Calculations on the reaction Si-H* + SiMe3(NMe2) → Si-SiMe3* + HNMe2 (SiMe3(NMe2) = (dimethylamino)trimethylsilane) on Si(100)-(2×1), with one NH2 and one H on each dimer, and every NH2 on the same side of the row (1.18 nm² cell, gas at 10 Pa) with transition-state theory on ωB97M-V//r²SCAN+rVV10 (remark: r2SCAN+rVV10 missed its lab check on sticking probabilities; a higher saddle may lie on the way; the saddle covers only part of the step; with estimated vibrations) yield a log10 of the rate constant of the reaction from the adsorbed state in s⁻¹ (250 °C) of -5.5.
With HISS, we obtain for interstitial K in alpha-quartz SiO2 in P3221 (net spin 0 μB at charge +1 and 1 μB at charge 0) (remark: one charge is never the lowest (negative U); from an extrapolated curve; such values missed their lab check) a relaxation energy (charge 0, from the geometry of charge +1) of 3.87 eV.
With HSE06 on r²SCAN geometries, we obtain for an O atom (bonded to 1 In and 3 Zn; 2.60 Å from the defect) at interstitial H (charge -1; as a hydroxyl; nearest metals Zn at 2.3 Å, Zn at 2.3 Å, In at 2.5 Å, Zn at 2.6 Å and Zn at 2.6 Å) in amorphous ternary oxide containing indium and zinc in a mole ratio of 1 to 5 (remark: such values missed their lab check; a learned potential made the glass; it may ionize in a larger cell; metals trap two of the electrons, and in HSE06 such forms are almost never as stable as charge +1; includes a lasting rearrangement of the glass; the sign means little, as η is near 1) a quadrupole coupling C_Q of ¹⁷O of -2.80 MHz.
With DFT (r2SCAN), we obtain for La–Ce co-doped polar o-phase HfO2 (Pca2_1) with La on 6.25% and Ce on 3.12% of cation sites, compensated by vacancies on 1.56% of O sites (0 GPa, Hf29La2CeO63 quasirandom supercell, single configuration) a mean static permittivity (at fixed strain) of 23.5, a static permittivity along the long axis a (at fixed strain) of 20.8, a static permittivity along b (at fixed strain) of 24.9 and a static permittivity along the polar axis c (at fixed strain) of 24.9.